Crystal & System & Theory & Remark & Result \\
\hline
thermal ALD of CoSi2 on Si-terminated CoSi2(111) from Co(iPr-amd)2, then SiH3CH3 & doses: 10 Pa for 2 s then 100 Pa for 10 s, with 5 s purges, iPr-amd: N,N'-diisopropylacetamidinate & a mean-field microkinetic model on optB88-vdW//rev-vdW-DF2 (worse than guessing on published processes) & this model missed its lab check; growth from the precursor alone may be false; the precursor already loosens a ligand as it lands; the model has no sink for the precursor's carbon, so any that stays limits growth; saturation is unsure, as dense layers rebuild the surface; unlimited, CVD-like growth from an endless supply of gas, with solid Si3N4 favoured; the cycles swing, perhaps falsely, and their mean is taken & net growth per cycle (GPC) of Co at 300 °C 1.0 atoms/nm²; net growth per cycle (GPC) of Si at 300 °C 2.0 atoms/nm² \\
two-step (AB) thermal ALD of Co on single-crystal Co(0001), A = CoCl2, B = CH3CH(CH3)OH & doses: 10 Pa for 2 s then 100 Pa for 10 s, with 5 s purges & a mean-field microkinetic model on r2SCAN+rVV10//rev-vdW-DF2 (worse than guessing on published processes) & this model missed its lab check; growth may be false or begin too cold, as the functionals may put it too far downhill; no growth of Co, with solid CoCl2 favoured & net growth per cycle (GPC) of Co at 100 °C 0.00 atoms/nm²; net growth per cycle (GPC) of Co at 200 °C 0.00 atoms/nm² \\